Simulation summary

Tin at the gallium position (site 2 of 5) in InGa₅N₅As (space group Cm) (sublattice concentration 1/15) was studied in r²SCAN, where its density of states N(E) averaged over approximately EF ± 0.4 eV equals 0.068 states/eV per atom.

Cadmium at the nickel position in Ni₂In₃ intermetallic (space group P3̄m1) (sublattice concentration 1/12) was studied in HSE06, where its density of states N(E) averaged over approximately EF ± 0.4 eV equals 0.241 states/eV per atom.

Within PBEsol, bismuth at the gold position in palladium gold selenide Pd₂AuSe₃ (space group P3̄m1) (sublattice concentration 1/6) is found to have a density of states N(E) averaged over approximately EF ± 0.4 eV of 0.287 states/eV per atom.

Within MS1, BaMgPdZn intermetallic (space group R3m) is found to have a density of states N(E) averaged over approximately EF ± 0.4 eV of 0.539 states/eV per atom.